First-principles data

Formula  Space group  System  Theory  Remark  Result
V7W6  R-3m  (10-11)-oriented surface, 8.4-Å-thick slab  SG4  -  density of states N(E) averaged over approximately EF ± 0.2 eV 1.192 states/eV per atom
ordered Sr1.75Ca0.25Ni  P1  -  HSE06  doubtful: it includes the strain energy of another functional's geometry  formation energy referenced to the C2/m phases of Ca2Ni and Sr2Ni 3.950 meV atom⁻¹
Co6BGe2  P-62m  -  PBEsol  -  volume 10.4 A^3/atom
La5FeAg2  Pbam  -  vdW-DF3-opt2  -  density of states N(E) averaged over approximately EF ± 0.4 eV 1.141 states/eV per atom